r²SCAN+rVV10 run on α-quartz SiO2(10-10) with 7.6 vicinal silanols per 100 Å², etch step (*O)SiF3 + HF(g) + NH3(g) → *OH + NH3(g) + SiF4(g) (HF breaking the last Si-O back bond, with NH3 as the proton's relay; once the site has reacted with 2 HF), simulation cell of 1.31 nm² (remark: not checked against measurements; a proton is already shared or passed in the adsorbed state) finished: co-adsorption energy of the two reactant molecules (negative if bound) = -1.81 eV